Computed values

1. bare C54-phase TiSi<sub>2</sub>(001), (2,4-dimethylpentadienyl)(ethylcyclopentadienyl)ruthenium adsorbed, simulation cell cross-section 1.57 nm²: transition-state theory on optB88-vdW//r²SCAN+rVV10 (remark: not checked against measurements; its electronic state is in doubt; the adsorbed molecule has a nearly broken bond; the slab has a lower form) Arrhenius activation energy of molecular desorption (250 °C) 2.74 eV, log10 of the rate constant of molecular desorption in s⁻¹ (150 °C) -13.6, log10 of the rate constant of molecular desorption in s⁻¹ (250 °C) -7.4, log10 of the rate constant of molecular desorption in s⁻¹ (350 °C) -3.2, log10 of the rate constant of molecular desorption in s⁻¹ (450 °C) -0.1
2. W(110) (clean surface), H2O adsorbed on a full inhibitor layer of pyrrole (bound by pyrrole → C4H4N* + ½ H2; 4.7 per nm²), simulation cell cross-section 1.48 nm²: transition-state theory on rev-vdW-DF2//r²SCAN+rVV10 (remark: r2SCAN+rVV10 missed its lab check on layers' densities and losses) Arrhenius activation energy of molecular desorption (250 °C) 0.33 eV, log10 of the rate constant of molecular desorption in s⁻¹ (150 °C) 11.2, log10 of the rate constant of molecular desorption in s⁻¹ (250 °C) 12.0, log10 of the rate constant of molecular desorption in s⁻¹ (350 °C) 12.5, log10 of the rate constant of molecular desorption in s⁻¹ (450 °C) 12.8
3. bare a-Al<sub>2</sub>O<sub>3</sub>, tricarbonyl(trimethylenemethane)ruthenium adsorbed on a full inhibitor layer of aniline (bound by aniline → C6H6N* + H*; 2.7 per nm²), simulation cell cross-section 1.11 nm²: transition-state theory on r²SCAN+rVV10 (remark: not checked against measurements; one patch of a glass that a learned potential made; with estimated vibrations) Arrhenius activation energy of molecular desorption (250 °C) 0.87 eV, log10 of the prefactor of molecular desorption in s⁻¹ (250 °C) 17.6, log10 of the rate constant of molecular desorption in s⁻¹ (150 °C) 7.2, log10 of the rate constant of molecular desorption in s⁻¹ (250 °C) 9.2, log10 of the rate constant of molecular desorption in s⁻¹ (350 °C) 10.5
4. hydroxylated α-cristobalite SiO<sub>2</sub>(101) (4.9 single silanols/nm²), HfCl4 adsorbed on a full inhibitor layer of (dimethylamino)trimethylsilane (bound by SiMe3(NMe2) + H* → SiC3H9* + C2H7N; 2.5 per nm²), less one molecule per cell,, simulation cell cross-section 1.63 nm²: transition-state theory on HSE06-D3(BJ)//r²SCAN+rVV10 (remark: not checked against measurements; with estimated vibrations) Arrhenius activation energy of molecular desorption (250 °C) 1.23 eV, log10 of the rate constant of molecular desorption in s⁻¹ (150 °C) 3.4, log10 of the rate constant of molecular desorption in s⁻¹ (250 °C) 6.2, log10 of the rate constant of molecular desorption in s⁻¹ (350 °C) 8.1
5. disordered RuO<sub>2</sub> on Ru(0001) with an OH density of 3.8 nm⁻² (ruthenium native-oxide model), HfCl4 adsorbed on a full inhibitor layer of pyridine (bound by pyridine → pyridine*; 1.9 per nm²), less one molecule per cell,, simulation cell cross-section 1.57 nm²: transition-state theory on optB88-vdW//r²SCAN+rVV10 (remark: not checked against measurements; a better pose may have been missed; its electronic state is in doubt; one patch of a glass that a learned potential made; with estimated vibrations) Arrhenius activation energy of molecular desorption (250 °C) 2.47 eV, log10 of the rate constant of molecular desorption in s⁻¹ (150 °C) -10.8, log10 of the rate constant of molecular desorption in s⁻¹ (250 °C) -5.1, log10 of the rate constant of molecular desorption in s⁻¹ (350 °C) -1.3
6. Ru(0001) (clean surface), tetrakis(dimethylamido)hafnium adsorbed on a full inhibitor layer of phenol (bound by phenol → C6H5O* + ½ H2; 2.5 per nm²), simulation cell cross-section 1.57 nm²: transition-state theory on optB88-vdW//r²SCAN+rVV10 (remark: not checked against measurements; with estimated vibrations) Arrhenius activation energy of molecular desorption (250 °C) 0.91 eV, log10 of the rate constant of molecular desorption in s⁻¹ (150 °C) 8.2, log10 of the rate constant of molecular desorption in s⁻¹ (250 °C) 10.3, log10 of the rate constant of molecular desorption in s⁻¹ (350 °C) 11.7
7. NiSi(010) without adsorbates, in the Pnma convention that takes b as the shortest axis, MoCl5 adsorbed on a full inhibitor layer of butanethiol (bound by BuSH → C4H9S* + H*; 4.4 per nm²), simulation cell cross-section 1.13 nm²: transition-state theory on r²SCAN+rVV10 (remark: not checked against measurements; each molecule is taken to wait as the bound ion; the adsorbed precursor is ionized, so this holds only at about one per cell; the slab has a lower form; with estimated vibrations) Arrhenius activation energy of molecular desorption (400 °C) 1.52 eV, log10 of the prefactor of molecular desorption in s⁻¹ (400 °C) 16.8, log10 of the rate constant of molecular desorption in s⁻¹ (250 °C) 2.2, log10 of the rate constant of molecular desorption in s⁻¹ (400 °C) 5.5, log10 of the rate constant of molecular desorption in s⁻¹ (550 °C) 7.5
8. Ru(cymene)(chd)-dosed a-Ta<sub>2</sub>O<sub>5</sub>, 4.7 OH/nm², i.e. O-H* + Ru(cymene)(chd) → O-Ru(cymene)(chd·H)*, H2 adsorbed, simulation cell cross-section 1.27 nm²: transition-state theory on r²SCAN+rVV10 (remark: not checked against measurements; one patch of a glass that a learned potential made; the slab has a lower form) Arrhenius activation energy of molecular desorption (250 °C) 0.04 eV, log10 of the prefactor of molecular desorption in s⁻¹ (250 °C) 13.4, log10 of the rate constant of molecular desorption in s⁻¹ (150 °C) 12.9, log10 of the rate constant of molecular desorption in s⁻¹ (250 °C) 13.0, log10 of the rate constant of molecular desorption in s⁻¹ (350 °C) 13.1, log10 of the rate constant of molecular desorption in s⁻¹ (450 °C) 13.1
9. amorphous HfO<sub>2</sub> with 6.7×10¹⁴ OH/cm², (cyclopentadienyl)trimethoxohafnium adsorbed on a full inhibitor layer of aniline (bound by aniline + OH* → C6H6N* + H2O; 4.2 per nm²), less one molecule per cell,, simulation cell cross-section 1.19 nm²: transition-state theory on ωB97M-V//r²SCAN+rVV10 (remark: not checked against measurements; it binds more strongly between the inhibitors; one patch of a glass that a learned potential made; rates may be too high at low temperature; with estimated vibrations) Arrhenius activation energy of molecular desorption (250 °C) 1.02 eV, log10 of the rate constant of molecular desorption in s⁻¹ (150 °C) 6.1, log10 of the rate constant of molecular desorption in s⁻¹ (250 °C) 8.5, log10 of the rate constant of molecular desorption in s⁻¹ (350 °C) 10.1
10. Cu(111) (clean surface), tetrakis(dimethylamido)hafnium adsorbed on a full inhibitor layer of isopropanol (bound by iPrOH → C3H7O* + ½ H2; 3.4 per nm²), less one molecule per cell,, simulation cell cross-section 1.48 nm²: transition-state theory on rev-vdW-DF2//r²SCAN+rVV10 (remark: not checked against measurements; with estimated vibrations) Arrhenius activation energy of molecular desorption (250 °C) 0.66 eV, log10 of the rate constant of molecular desorption in s⁻¹ (150 °C) 11.2, log10 of the rate constant of molecular desorption in s⁻¹ (250 °C) 12.8
11. amorphous Si<sub>3</sub>N<sub>4</sub> with surface densities of 4.3 NH<sub>2</sub> and 4.3 NH per nm², tricarbonyl(trimethylenemethane)ruthenium adsorbed on a full inhibitor layer of phenol (bound by phenol → C6H5O* + H*; 1.7 per nm²), simulation cell cross-section 1.16 nm²: transition-state theory on ωB97M-V//r²SCAN+rVV10 (remark: not checked against measurements; one patch of a glass that a learned potential made; the slab has a lower form; with estimated vibrations) Arrhenius activation energy of molecular desorption (250 °C) 0.73 eV, log10 of the rate constant of molecular desorption in s⁻¹ (150 °C) 8.8, log10 of the rate constant of molecular desorption in s⁻¹ (250 °C) 10.5, log10 of the rate constant of molecular desorption in s⁻¹ (350 °C) 11.6
12. clean TiN(100), MoCl5 adsorbed on a full inhibitor layer of ethanethiol (bound by EtSH → C2H5S* + ½ H2; 5.0 per nm²), simulation cell cross-section 1.78 nm²: transition-state theory on optB88-vdW//r²SCAN+rVV10 (remark: not checked against measurements; its electronic state is in doubt; the adsorbed precursor is ionized, so this holds only at about one per cell; with estimated vibrations) Arrhenius activation energy of molecular desorption (400 °C) 0.83 eV, log10 of the rate constant of molecular desorption in s⁻¹ (250 °C) 8.8, log10 of the rate constant of molecular desorption in s⁻¹ (400 °C) 10.6, log10 of the rate constant of molecular desorption in s⁻¹ (550 °C) 11.7
13. wurtzite CoO(0001) with 5.7 bridging OH per nm² (a model of cobalt's native oxide), HfCl4 adsorbed on a full inhibitor layer of 3-hexyne (bound by hexyne + H* → C6H11*; 2.8 per nm²), less one molecule per cell,, 1.40 nm² cell: transition-state theory on optB88-vdW//r²SCAN+rVV10 (remark: not checked against measurements; this method nearly closes the oxide's gap; with estimated vibrations) Arrhenius activation energy of molecular desorption (250 °C) 2.87 eV, log10 of the rate constant of molecular desorption in s⁻¹ (150 °C) -16.3, log10 of the rate constant of molecular desorption in s⁻¹ (250 °C) -9.8, log10 of the rate constant of molecular desorption in s⁻¹ (350 °C) -5.3
14. 4H-SiC(0001), with one OH on each top Si atom, methoxo(methyl)bis(methylcyclopentadienyl)hafnium adsorbed, 0.98 nm² cell: transition-state theory on ωB97M-V//r²SCAN+rVV10 (remark: not checked against measurements; on the hexagonally stacked one of this polytype's two terraces) Arrhenius activation energy of molecular desorption (250 °C) 0.82 eV, log10 of the rate constant of molecular desorption in s⁻¹ (150 °C) 8.8, log10 of the rate constant of molecular desorption in s⁻¹ (250 °C) 10.7, log10 of the rate constant of molecular desorption in s⁻¹ (350 °C) 12.0, log10 of the rate constant of molecular desorption in s⁻¹ (450 °C) 12.9
15. hydroxylated monoclinic ZrO2(-111), with 4.5 bridging OH per nm², carrying the product of Ru(chd)(CO)3 → Ru(chd)(CO)2* + CO, H2 adsorbed, simulation cell cross-section 1.33 nm²: transition-state theory on HSE06-D3(BJ)//r²SCAN+rVV10 (remark: not checked against measurements) Arrhenius activation energy of molecular desorption (250 °C) 0.05 eV, log10 of the rate constant of molecular desorption in s⁻¹ (150 °C) 12.5, log10 of the rate constant of molecular desorption in s⁻¹ (250 °C) 12.7, log10 of the rate constant of molecular desorption in s⁻¹ (350 °C) 12.7, log10 of the rate constant of molecular desorption in s⁻¹ (450 °C) 12.8